Simulation summary

crystal & symmetry & system & theory & formation energy [eV per atom] & experimental value \\
\hline
SrRu2B2 & I4/mmm & - & DFT-PBE & -0.3 & - \\
rhombohedral Mo$_{2}$Rb$_{3}$I$_{9}$ & R3m, #160 & - & r2SCAN+rVV10 & -0.9 & - \\
tetragonal ordered Zr$_{0.5}$Ti$_{0.5}$Cu & P4mm, #99 & - & DFT-r2SCAN & -0.1 & - \\
monoclinic MnCoCsF$_{6}$ & C2/m, #12 & - & r2SCAN+U & -2.8 & - \\
monoclinic LiSbS$_{2}$ & C2/m, #12 & - & DFT-r2SCAN & -0.8 & - \\
monoclinic TaRuAg$_{2}$O$_{6}$ & C2/c, #15 & - & DFT-r2SCAN & -1.5 & - \\
LiPbBO3 & P-1 & - & DFT-r2SCAN & -2.1 & - \\
monoclinic GaAlO3 & C2/m & - & DFT-r2SCAN & -2.7 & - \\
Ni2PdO4 & P4/mmm & - & r2SCAN+U & -0.6 & - \\
AlHF2 & Ima2 & - & DFT-r2SCAN & -2.6 & - \\
orthorhombic RhLi$_{3}$Si & Cmcm, #63 & - & r2SCAN+rVV10 & -0.4 & - \\
trigonal CaSO$_{4}$ & P3$_{1}$21, #152 & no spin & DFT-r2SCAN & -2.4 & CaSO4 (orthorhombic, Cmcm): formation enthalpy = -1434.1 kJ/mol (298 K) \\
BeInAlS4 & I-4 & - & DFT-HSE06 & -1.0 & - \\
monoclinic AuCuK$_{2}$Br$_{6}$ & P2$_{1}$/c, #14 & - & r2SCAN+rVV10 & -1.0 & - \\
tetragonal Fe$_{4}$ZrP$_{2}$ & P4$_{2}$/mnm, #136 & - & DFT-r2SCAN & -0.6 & - \\
hexagonal Zr$_{2}$GdB$_{6}$ & P6/mmm, #191 & - & DFT-r2SCAN & -0.9 & - \\
Ag3Mn2F7 & Cm & - & r2SCAN+U & -2.0 & - \\
K$_3$ZnH$_5$ & I4/mcm & - & DFT-PBE & -0.2 & - \\
BaLa$_4$ON$_4$ & Imm2 & - & DFT-r2SCAN & -1.8 & - \\
monoclinic VFeLi$_{2}$O$_{4}$ & Cm, #8 & - & DFT-r2SCAN & -2.2 & - \\
CrSbF8 & C2/c & - & r2SCAN+U & -2.6 & - \\
tetragonal FeSrO$_{2}$F & P4/mmm, #123 & - & r2SCAN+U & -2.7 & - \\
orthorhombic Mn$_{2}$O$_{3}$ & Fdd2, #43 & - & r2SCAN+U+rVV10 & -2.0 & Mn2O3 (phase not stated): formation enthalpy = -959.8 kJ/mol (298 K) \\
tetragonal Pb$_{2}$Ir & I4/mmm, #139 & - & DFT-PBE & 0.2 & - \\
rhombohedral BiCaO$_{3}$ & R3, #146 & - & r2SCANh & -2.0 & - \\
monoclinic AlNbO4 & C2/m & - & DFT-r2SCAN & -3.1 & - \\
AgMnF3 & I4/mcm & - & DFT-HSE06 & -2.2 & - \\
tetragonal NiKO$_{2}$ & P4/nmm, #129 & - & r2SCAN+U & -1.1 & - \\
orthorhombic InNb$_{3}$H & Ama2, #40 & - & DFT-r2SCAN & -0.2 & - \\
orthorhombic Nb$_{2}$O$_{5}$ & Cmm2, #35 & - & DFT-r2SCAN & -2.9 & Nb2O5 (phase not stated): formation enthalpy = -455.2 kcal/mol (298 K, combustion calorimetry) \\
orthorhombic InZnSbTe & Pmn2$_{1}$, #31 & - & r2SCAN+rVV10 & -0.3 & - \\
Ag2TeS3 & Cmc21 & - & r2SCAN+rVV10 & -0.1 & - \\